HfOs in Pm-3m, electrons by HSE06+SOC → thermoelectric power at 300 K and a carrier density of 1e+18 cm⁻³ 6 μV/K, thermoelectric power at 300 K and a carrier density of 1e+19 cm⁻³ 6 μV/K, thermoelectric power at 300 K and a carrier density of 1e+20 cm⁻³ 6 μV/K, thermoelectric power at 300 K and a carrier density of 1e+21 cm⁻³ 3 μV/K
KHgSb in P63/mmc, electrons by r2SCAN+SOC (remark: The undoped crystal's own electrons and holes change the coefficient by 10 μV/K or more up to 10¹⁸ per cm³ at 300 K, up to 10¹⁹ at 600 K and up to 10¹⁹ at 900 K, and the second set's often at heavier doping and lower temperature too. Those values hang on the gap, and on giving electrons and holes the same relaxation time. r2SCAN usually makes a gap too narrow. HSE06 gives these bands a gap of 0.29 eV) → thermoelectric power at 300 K and a carrier density of 1e+18 cm⁻³ -264 μV/K, thermoelectric power at 300 K and a carrier density of 1e+19 cm⁻³ -155 μV/K, thermoelectric power at 300 K and a carrier density of 1e+20 cm⁻³ -47 μV/K